First-principles data

| formula | space group | theory | lattice vibrational free energy at 50 K [meV atom⁻¹] | lattice vibrational free energy at 100 K [meV atom⁻¹] | lattice vibrational free energy at 200 K [meV atom⁻¹] | lattice vibrational free energy at 298 K [meV atom⁻¹] | lattice vibrational free energy at 600 K [meV atom⁻¹] | lattice vibrational free energy at 1000 K [meV atom⁻¹] |
|---|---|---|---|---|---|---|---|---|
| CdC2O4 | P21/c | r²SCAN | 109 | 107 | 98 | 82 | 4 | -147 |
| MgNi2AsO6 | P1 | r²SCAN+U | 76 | 76 | 70 | 58 | -12 | -160 |
| rhombohedral graphite (C) | #166 | r²SCAN+rVV10 | 174 | 174 | 172 | 168 | 136 | 56 |
| MnP-type RhAs | - | r²SCAN | 30 | 26 | 7 | -23 | -157 | -395 |
| GaSbO$_4$ | #109 | r²SCAN | 76 | 75 | 68 | 55 | -20 | -173 |
| Sc$_2$O$_2$S | #194 | r²SCAN | 62 | 61 | 54 | 39 | -44 | -210 |
| MgPd2Sn | Fm-3m | r²SCAN | 24 | 18 | -6 | -42 | -196 | -459 |
| Pt7Cu | Fm-3m | r²SCAN | 22 | 17 | -8 | -44 | -198 | -463 |